When the band of the rock of CH3 bonded to Si (the highest in wavenumber of 3 such; 3 modes per cell) at the reacting site after the step O-H* + SiMe3(NMe2) → O-SiMe3* + HNMe2 on hydroxylated bixbyite Y2O3(111) surface with 3.1 bridging OH/nm² (lateral cell size 1.9 nm²) is calculated with r²SCAN+rVV10 (remark: such values missed their lab check in r2SCAN+rVV10; the product may have lower forms), the harmonic wavenumber of the lowest mode in the band is 822 1/cm and the harmonic wave number of the uppermost mode in the band is 848 1/cm. When the band of the antisymmetric deformation of CH3 bonded to three Ru (2 modes per cell) at the reacting site after the step OMe* → O* + CH3* (earlier: OMe is adsorbed alone) on clean Ru(0001) surface (lateral cell size 1.0 nm²) is calculated with r²SCAN+rVV10 (remark: such values missed their lab check in r2SCAN+rVV10; the product may have lower forms), the harmonic wavenumber of the lowest mode in the band is 1317 1/cm and the harmonic wave number of the uppermost mode in the band is 1323 1/cm.